Calculated properties

Au self-diffusion along the Σ11 (113)[1-10] symmetric tilt grain boundary in fcc Au by RPBE (remark: the same calculation in r2SCAN missed its lab check) => activation energy including any defect formation (along [1-10]) 0.46 eV, activation energy including any defect formation (along [33-2]) 0.71 eV
self-diffusion of Rh along the fcc Rh Σ9[1-10](114) STGB by r2SCAN meta-GGA (remark: this method missed its lab check) => activation energy including any defect formation (along [1-10]) 2.21 eV, activation energy including any defect formation (along [22-1]) 2.67 eV, activation energy in the easiest direction minus the bulk's -1.49 eV
diffusion of Zn along the boundary of a Σ7 (321)[-111] symmetric tilt bicrystal of fcc Al by DFT (PBEsol) (remark: the same calculation in r2SCAN missed its lab check) => activation energy including any defect formation (along [-111]) 0.99 eV, activation energy including any defect formation (along [1-45]) 0.99 eV, activation energy in the easiest direction minus the bulk's -0.30 eV, activation energy in the easiest direction minus the bulk's, plus the segregation energy -0.52 eV
O diffusion in bulk bcc Mo by RPBE (remark: the same calculation in r2SCAN missed its lab check; the saddle lies below the minimum in this method, so it's no true barrier) => activation energy including any defect formation -0.10 eV
lattice diffusion of Se in fcc Ag by RPBE (remark: the same calculation in r2SCAN missed its lab check) => activation energy including any defect formation 0.97 eV
Ni grain-boundary diffusion in fcc Cu along the Σ5 (310)[001] symmetric tilt boundary by RPBE (remark: the same calculation in r2SCAN missed its lab check) => activation energy including any defect formation (along [001]) 0.67 eV, activation energy including any defect formation (along [1-30]) 1.05 eV, activation energy in the easiest direction minus the bulk's -1.30 eV, activation energy in the easiest direction minus the bulk's, plus the segregation energy -1.31 eV
Cu diffusion along the (11-23)[1-100] symmetric tilt grain boundary in hcp Ru by r2SCAN meta-GGA (remark: this method missed its lab check) => activation energy including any defect formation (along [1-100]) 1.85 eV, activation energy including any defect formation (along [11-2-2]) 2.60 eV, activation energy in the easiest direction minus the bulk's -2.89 eV, activation energy in the easiest direction minus the bulk's, plus the segregation energy -3.58 eV
W self-diffusion along the Σ19 (116)[1-10] symmetric tilt grain boundary in bcc W by RPBE (remark: the same calculation in r2SCAN missed its lab check) => activation energy including any defect formation (along [1-10]) 1.63 eV, activation energy including any defect formation (along [33-1]) 2.32 eV